DFT results

Ti2W2N3 [I4/mmm] was studied in DFT (PBEsol), where its near-Fermi-level density of states (DOS, window half-width ≈ 0.2 eV) equals 0.347 states/eV per atom.
Within r2SCAN meta-GGA, Zn2VSe4 [I-4] is found to have a near-Fermi-level density of states (DOS, window half-width ≈ 0.2 eV) of 0.323 states/eV per atom, a spin polarisation in the vicinity of the Fermi level of 100 % and a largest single-site spin moment (m_max) of 1.249 μ_B.
TaNbPdS6 [Cm] was studied in DFT-LDA, where its near-Fermi-level density of states (DOS, window half-width ≈ 0.2 eV) equals 0.166 states/eV per atom.
Within r2SCAN meta-GGA, Hf5Hg4Al [P4/mmm] is found to have a near-Fermi-level density of states (DOS, window half-width ≈ 0.2 eV) of 0.772 states/eV per atom.
Within revTPSS, Ta2Cu3 [I4/mmm] is found to have a near-Fermi-level density of states (DOS, window half-width ≈ 0.2 eV) of 0.817 states/eV per atom.
TiVGe2 [Pmm2] ((100) plane strained biaxially by +3%) was studied in DFT-LDA, where its near-Fermi-level density of states (DOS, window half-width ≈ 0.2 eV) equals 0.634 states/eV per atom, its mean Fermi velocity ⟨vF⟩ equals 4.032 10⁵ m/s, its energy difference ΔE with respect to the unstrained lattice equals 19.02 meV per atom and its average in-plane stress (tensile positive) equals 7.736 GPa.
Fe6InSb [P4/mmm] was studied in SCAN+rVV10, where its near-Fermi-level density of states (DOS, window half-width ≈ 0.2 eV) equals 0.434 states/eV per atom, its spin polarisation in the vicinity of the Fermi level equals -19.94 % and its largest single-site spin moment (m_max) equals 2.781 μ_B.
InGa3N3Sb [Cm] (biaxially strained by +2.4% in the (001) plane, cell otherwise fixed) was studied in AM05 (remark: doubtful), where its near-Fermi-level density of states (DOS, window half-width ≈ 0.2 eV) equals 0.139 states/eV per atom and its energy difference ΔE with respect to the unstrained lattice equals 8.177 meV per atom.
Ba2CuO2F2 [I4/mmm] was studied in r2SCAN meta-GGA, where its near-Fermi-level density of states (DOS, window half-width ≈ 0.2 eV) equals 0.106 states/eV per atom.
YPt2Sn [P63/mmc] was studied in DFT-LDA, where its near-Fermi-level density of states (DOS, window half-width ≈ 0.2 eV) equals 0.448 states/eV per atom.
Ta2Si [I4/mcm] was studied in rSCAN, where its near-Fermi-level density of states (DOS, window half-width ≈ 0.2 eV) equals 0.515 states/eV per atom.
Within WC, Fe5Pb [Cmmm] is found to have a near-Fermi-level density of states (DOS, window half-width ≈ 0.2 eV) of 0.884 states/eV per atom, a spin polarisation in the vicinity of the Fermi level of -44.96 % and a largest single-site spin moment (m_max) of 2.606 μ_B.
Sn5Si3 [P-4m2] (+3.38% shear strain between [110] and [001]) was studied in DFT-LDA, where its near-Fermi-level density of states (DOS, window half-width ≈ 0.2 eV) equals 0.114 states/eV per atom.
Sn6GeSi3 [R3m] (+1.5% biaxial strain in the (0001) plane) was studied in DFT (PBEsol) (remark: doubtful: the k-mesh, or the interpolation on it, may be too coarse), where its near-Fermi-level density of states (DOS, window half-width ≈ 0.2 eV) equals 0.113 states/eV per atom.
Within DFT-LDA, PtAgCuAl [Pmmm] (biaxially strained by +1.6% in the (001) plane, cell otherwise fixed) is found to have a near-Fermi-level density of states (DOS, window half-width ≈ 0.2 eV) of 0.369 states/eV per atom, a mean Fermi velocity ⟨vF⟩ of 7.152 10⁵ m/s, an energy difference ΔE with respect to the unstrained lattice of 9.044 meV per atom and an average in-plane stress (tensile positive) of 6.200 GPa.
Within DFT (PBEsol), Nb3Co2NiSi3 [P3m1] (-1% axial strain in the [0001] direction) is found to have a near-Fermi-level density of states (DOS, window half-width ≈ 0.2 eV) of 0.533 states/eV per atom, an energy difference ΔE with respect to the unstrained lattice of 0.943 meV per atom and a uniaxial stress (tension positive) of -1.623 GPa.